[DFT-r2SCAN] Ag5(PO4)Te in No. 129: electron eff. mass (ab plane) = 0.35 m_e, me*[001] = 0.26 m_e
[r2SCAN+U] Li2MgNiF6 in No. 146: electron eff. mass (ab plane) = 40 m_e, me*[001] = 20 m_e
[DFT-r2SCAN] NaZnAsO4·2H2O in No. 2: electron effective mass at 2° from the b axis = 0.41 m_e, electron mass in a direction 4° away from the perpendicular to the b–c plane = 0.46 m_e, me* (6° from [001]) = 0.60 m_e
[DFT-r2SCAN] La2FeN3 in No. 71: effective electron mass in the a direction = 0.25 m_e, me*[001] = 0.57 m_e, electron effective mass along the b axis = 2.6 m_e
[r2SCAN+rVV10] Tl3Bi3NpSe8 in No. 166: electron eff. mass (ab plane) = 0.40 m_e, me*[001] = 0.33 m_e
[DFT-r2SCAN] BaBiO(BO3) in No. 62: me*[001] = 0.55 m_e, electron effective mass along the b axis = 0.74 m_e, effective electron mass in the a direction = 1.6 m_e
[r2SCAN+rVV10] chloryl fluoride (ClO2F) in No. 9: me*[001] = 2.1 m_e, electron effective mass along the b axis = 15 m_e
[r2SCAN+rVV10] RbPbTmCl6 in No. 149: electron eff. mass (ab plane) = 2.4 m_e, me*[001] = 3.0 m_e